Calculated properties

B2GP-PLYP-D3(BJ)//ωB97X-D3(BJ) run on gaseous Mn(CO)4, name: tetracarbonylmanganese (remark: a ground state's spin is unsure; spin-contaminated) finished: electronic energy difference E(quartet) − E(doublet) = 0.47 eV
ωB97M-V//ωB97X-D3(BJ) run on gaseous RuF4⁺, doublet, cation of: ruthenium tetrafluoride (remark: a ground state's spin is unsure) finished: electronic energy difference E(quartet) − E(doublet) = 0.25 eV
r2SCAN-D4//ωB97X-D3(BJ) run on gaseous Mo(C2H4)(CO)2⁺, doublet, cation of: dicarbonyl(ethylene)molybdenum (remark: a ground state's spin is unsure) finished: electronic energy difference E(quartet) − E(doublet) = 0.24 eV
PBE0-D3(BJ)//ωB97X-D3(BJ) run on gaseous TaCl2(NMe2)⁻, doublet, anion of: dichloro(dimethylamido)tantalum (remark: a ground state's spin is unsure) finished: electronic energy difference E(quartet) − E(doublet) = -0.09 eV